* trigonal zirconium tin selenide ZrSn2Se6 (space group P-3m1, no. 164): r²SCAN+rVV10 energy above competing phases 0 meV/atom